compound; system; theory; remark; shortest lattice parameter [Å]; second-largest lattice parameter [Å]; length of the longest cell axis [Å]; volume per f.u. [Å³]; maximum atomic displacement from ideal positions [Å]
α-PbO2-type polymorph of TiO2 with 2 substitutional Si (Ti site) per 8 TiO2 units; one quasi-random cell, stress-free, space group Pc; r2SCAN+rVV10; "not checked against measurements; the α-PbO2-type cell's phonons weren't tested"; 4.447; 4.784; 5.349; 28.45; 0.19
anatase TiO2 co-doped with 1 Be and 1 W on Ti sites per 8 formula units; lowest-energy configuration found, zero stress, space group P1; r2SCAN+rVV10; not checked against measurements; 3.769; 3.793; 9.507; 33.97; 0.87
anatase TiO2 with 1 B for Ti and 1 F for O in 8 formula units; lowest arrangement found, stress-free, space group P1; r2SCAN+rVV10; not checked against measurements; 3.776; 3.790; 9.421; 33.69; 1.13
ilmenite-type NdLuO3; stress-free, space group R-3; r2SCAN+rVV10; "not checked against measurements; the ilmenite-type cell's phonons weren't tested"; 5.799; 5.799; 15.175; 73.67; 0.14
anatase TiO2:Ca,H (1 Ca replacing Ti, 2 interstitial H, 8-formula-unit cell); lowest-energy configuration found, zero stress, space group P1; r2SCAN+rVV10; not checked against measurements; 3.728; 3.810; 10.240; 36.36; 0.91
TiO2:La (α-PbO2 structure, 2 La_Ti and 1 V_O in the 12-f.u. cell); lowest-energy configuration found, relaxed to zero stress, space group P-1; r2SCAN+rVV10; "not checked against measurements; the α-PbO2-type cell is probably only metastable; the α-PbO2-type cell is partly reconstructed; the α-PbO2-type cell's phonons weren't tested"; 4.856; 4.907; 5.414; 32.16; 1.25
wurtzite MgO with 8 Be for Mg in 16 formula units; lowest arrangement found, stress-free, space group Pca21; r2SCAN+rVV10; "not checked against measurements; the wurtzite cell's phonons weren't tested"; 2.958; 3.185; 4.381; 17.39; 0.34
TiO2 (brookite, 1 Hf in place of Ti per 8 f.u. cell); P1 space group, no applied stress; r2SCAN+rVV10; "not checked against measurements; the brookite cell's phonons weren't tested"; 5.168; 5.480; 9.261; 32.78; 0.16
Mg-doped anatase TiO2 with 1 Mg substituting for Ti and 1 oxygen vacancy per 8 formula units; minimum-energy configuration among those examined, no residual stress, sp. gr. Cm; r2SCAN+rVV10; "not checked against measurements; the anatase cell is probably only metastable"; 3.725; 3.865; 9.839; 35.39; 1.04
anatase TiO2 with 1 W for Ti and 2 N for O in 8 formula units; lowest arrangement found, stress-free, space group Cm; r2SCAN+rVV10; not checked against measurements; 3.759; 3.859; 9.505; 34.46; 0.28
α-PbO2-type TiO2 with 2 Y for Ti and 2 F for O in 8 formula units; lowest arrangement found, stress-free, space group Cc; r2SCAN+rVV10; "not checked against measurements; the α-PbO2-type cell is partly reconstructed; the α-PbO2-type cell's phonons weren't tested"; 4.687; 5.117; 5.513; 33.01; 0.64
(Al, Sb) co-doped TiO2 in the α-PbO2 structure (2 Al and 2 Sb on Ti sites per 8 f.u.); lowest-energy configuration found, relaxed to zero stress, space group C2/c; r2SCAN+rVV10; "not checked against measurements; the α-PbO2-type cell's phonons weren't tested"; 4.492; 4.918; 5.475; 30.24; 0.13
anatase TiO2:In,F (1 In replacing Ti, 1 F replacing O, 8-formula-unit cell); lowest arrangement found, stress-free, space group Cmm2; r2SCAN+rVV10; not checked against measurements; 3.782; 3.797; 9.919; 35.61; 0.53
Al-doped anatase TiO2 with 2 Al substituting for Ti and 1 oxygen vacancy per 16 formula units; stress-free P1 structure, one SQS configuration; r2SCAN+rVV10; not checked against measurements; 3.739; 3.772; 9.539; 33.63; 0.34
(Pb, Ta) co-doped TiO2 in the α-PbO2 structure (1 Pb and 2 Ta on Ti sites per 8 f.u.); lowest-energy configuration found, zero stress, space group P1; r2SCAN+rVV10; "not checked against measurements; the α-PbO2-type cell is partly reconstructed; the α-PbO2-type cell's phonons weren't tested"; 4.690; 5.037; 5.629; 33.20; 0.93
anatase TiO2 co-doped with 1 Al and 1 Ta on Ti sites per 16 formula units; most stable configuration found, fully relaxed cell, orthorhombic Pmm2; r2SCAN+rVV10; not checked against measurements; 3.773; 3.775; 9.537; 33.97; 0.09